- LiF, +0.8% [001] uniaxial strain: DFT (LDA) electron band mass 0.97 m_0
- Pt3CdO6 in Cmmm: rSCAN electron band mass 2.60 m_0
- WMoSe₄, two-dimensional structure, under an in-plane biaxial strain of -1%: PW91 (remark: doubtful) electron band mass 0.68 m_0
- PbGeTi2O6 in I4mm, -3% biaxial strain in the (001) plane: PBE+rVV10L (remark: doubtful) electron band mass 1.37 m_0